crystal & space group & method & result \\
\hline
Na₂SnCl₆ & P2₁/c & r²SCAN+rVV10 & mean Bader basin volume (Na) 9.6 Å³; mean Bader basin volume (Sn) 12.3 Å³; mean Bader basin volume (Cl) 30.9 Å³ \\
NaCmNb₄O₁₂ & I4/mmm & r2SCAN & energy of formation -2.94 eV per atom \\